When the etch step (*O)2SiF2 + H2(g) → (*O)SiHF2 + *OH (H2 breaking the Si-O back bond) on α-quartz SiO2(0001) with 9.7 geminal silanols per nm² (1.44 nm² cell) is calculated with transition-state theory on HSE06-D3(BJ)//r2SCAN+rVV10 (remark: r2SCAN+rVV10 missed its lab check on barriers; a higher saddle may lie on the way; a lower path may exist), the log base 10 of the number of barrier crossings per second per open site from the gas at 25 °C and 1 Torr is -37.8, the log base 10 of the number of barrier crossings per second per open site from the gas at 250 °C and 1 Torr is -19.9 and the log base 10 of the number of barrier crossings per second per open site from the gas at 600 °C and 1 Torr is -10.4. When the reaction SiH4(g) + Cl* → H* + SiH3Cl(g) (exchange with a surface group; the two bonds swap partners) at a surface Si atom on strained Si(001)-2x1:Cl (−1.5% in-plane, negative for compression) (2.29 nm² supercell) is calculated with transition-state theory on r2SCAN+rVV10 (remark: not checked against measurements), the decadic logarithm of the rate per available site in 1/s, from the gas phase over the barrier, at 1 Torr and 400 °C is -8.8, the decadic logarithm of the rate per available site in 1/s, from the gas phase over the barrier, at 1 Torr and 600 °C is -6.0, the decadic logarithm of the rate per available site in 1/s, from the gas phase over the barrier, at 1 Torr and 800 °C is -4.3 and the decadic logarithm of the rate per available site in 1/s, from the gas phase over the barrier, at 1 Torr and 1000 °C is -3.0.